{"compound": "monoclinic CsSbO2", "space_group": "C2/c", "method": "r2SCAN", "field gradient Vzz (Cs) [×10²¹ V/m²]": -7.78, "field gradient's asymmetry (Cs)": 0.64, "quadrupole coupling size (Cs) [MHz]": 0.645, "highest NQR line (Cs) [MHz]": 0.132, "field gradient Vzz (Sb) [×10²¹ V/m²]": -37.6, "field gradient's asymmetry (Sb)": 0.57}
{"compound": "monoclinic NaAgZrSe3", "space_group": "P21/m", "method": "r2SCAN", "field gradient Vzz (Zr) [×10²¹ V/m²]": -3.38, "field gradient's asymmetry (Zr)": 0.91, "quadrupole coupling size (Zr) [MHz]": 14.4, "highest NQR line (Zr) [MHz]": 3.86}
{"compound": "tetragonal Cs2TlMg2F7", "space_group": "I4/mmm", "method": "r2SCAN", "field gradient Vzz (Mg) [×10²¹ V/m²]": -0.96, "field gradient's asymmetry (Mg)": 0.00, "quadrupole coupling size (Mg) [MHz]": 4.62, "highest NQR line (Mg) [MHz]": 1.39}
{"compound": "monoclinic LiVO(CO3)", "space_group": "P21/c", "method": "r²SCAN+U", "field gradient Vzz (Li) [×10²¹ V/m²]": 0.068, "field gradient's asymmetry (Li)": 0.79, "quadrupole coupling size (Li) [MHz]": 0.066, "highest NQR line (Li) [MHz]": 0.036, "field gradient Vzz (V) [×10²¹ V/m²]": -7.33, "field gradient's asymmetry (V)": 0.43}
{"compound": "monoclinic Y4CTe2S", "space_group": "P2/m", "method": "r2SCAN", "field gradient Vzz (C) [×10²¹ V/m²]": -0.24, "field gradient's asymmetry (C)": 0.15, "field gradient Vzz (S) [×10²¹ V/m²]": -1.11, "field gradient's asymmetry (S)": 0.64, "quadrupole coupling size (S) [MHz]": 1.86, "highest NQR line (S) [MHz]": 0.994}
{"compound": "orthorhombic YSc2Sn", "space_group": "Cmcm", "method": "r2SCAN", "field gradient Vzz (Y) [×10²¹ V/m²]": -2.78, "field gradient's asymmetry (Y)": 0.04, "field gradient Vzz (Sn) [×10²¹ V/m²]": 0.78, "field gradient's asymmetry (Sn)": 0.55}
{"compound": "triclinic Ag2Sb2S5", "space_group": "P-1", "method": "r2SCAN", "field gradient Vzz (Ag) [×10²¹ V/m²]": -6.62, "field gradient's asymmetry (Ag)": 0.33, "field gradient Vzz (Sb) [×10²¹ V/m²]": -18.2, "field gradient's asymmetry (Sb)": 0.20, "quadrupole coupling size (Sb) [MHz]": 238, "highest NQR line (Sb) [MHz]": 71.0}
{"compound": "tetragonal Sc5AgIn4", "space_group": "P4/mmm", "method": "r2SCAN", "field gradient Vzz (Ag) [×10²¹ V/m²]": 6.24, "field gradient's asymmetry (Ag)": 0.00}